Simulation summary

At the vdW-DF-cx level, BaCa2Al in P4/mmm shows a density of states within about 0.2 eV of the Fermi energy of 1.148 states/eV per atom and a ⟨v_F⟩ of 3.153 10⁵ m/s.

At the vdW-DF-cx level, InAgSn8 in C222 (on the lattice of AgAuSn8) shows a density of states within about 0.2 eV of the Fermi energy of 0.484 states/eV per atom.

At the optPBE-vdW level, ScNiSi in P-62m (lattice fixed to that of ScNiAl) shows a density of states within about 0.2 eV of the Fermi energy of 0.424 states/eV per atom.

At the DFT-PBEsol level, CaTiCu2Ge in I-4m2 (lattice fixed to that of CaTiIr2Ge) shows a density of states within about 0.2 eV of the Fermi energy of 0.564 states/eV per atom, a ħω_p (directional average) of 1.959 eV, a basal-plane Drude plasma energy ħω_p of 2.252 eV, an intraband plasma frequency ω_p (E ∥ c) of 1.174 eV, a direction-averaged ρλ of 33.90 10⁻¹⁶ Ω m² and a ρ_0λ within the basal plane of 25.91 10⁻¹⁶ Ω m².

At the DFT-r2SCAN level, Ir3CuAl4 in P4/mmm shows a density of states within about 0.2 eV of the Fermi energy of 0.206 states/eV per atom.

According to SCAN, Fe2AlSi in P4/mmm has a density of states within about 0.2 eV of the Fermi energy of 0.787 states/eV per atom and a ⟨v_F⟩ of 2.912 10⁵ m/s.

According to r2SCAN+D3(BJ), Zn in C2/m has a density of states within about 0.2 eV of the Fermi energy of 0.173 states/eV per atom, a ⟨v_F⟩ of 13.87 10⁵ m/s, a ħω_p (directional average) of 8.867 eV, a direction-averaged ρλ of 9.936 10⁻¹⁶ Ω m² and a ΔE vs. HCP of 16.81 meV per atom. Measurements on Zn (P63/mmc) find a plasma energy of 10 eV.

At the HISS level, TiMoAl in P63/mmc shows a density of states within about 0.2 eV of the Fermi energy of 0.342 states/eV per atom.

According to DFT (LDA), WIr in P4/nmm has a density of states within about 0.2 eV of the Fermi energy of 0.689 states/eV per atom.

At the MS-PBEl level, HfRu2As2 in I4/mmm shows a density of states within about 0.2 eV of the Fermi energy of 0.376 states/eV per atom.

At the TM level, CuAu2In4 in R-3m shows a density of states within about 0.2 eV of the Fermi energy of 0.380 states/eV per atom.

According to HSE12s, IrGe2 in Pnnm has a density of states within about 0.2 eV of the Fermi energy of 0.289 states/eV per atom.

At the OFR2 level, BaSr2Zn in P4/mmm shows a density of states within about 0.2 eV of the Fermi energy of 1.165 states/eV per atom and a ⟨v_F⟩ of 2.982 10⁵ m/s.

According to optB88-vdW, PbGe2 in Imm2 has a density of states within about 0.2 eV of the Fermi energy of 0.176 states/eV per atom.

At the DFT-HSE06 level, HfMo2NbN4 in Pmm2 (remark: doubtful: the average over energy may be far from the value at the Fermi level itself, and can even change the other way) shows a density of states within about 0.2 eV of the Fermi energy of 0.236 states/eV per atom.

According to HISS, MgAuZn in Pm (on the lattice of MgRhZn) has a density of states within about 0.2 eV of the Fermi energy of 0.184 states/eV per atom.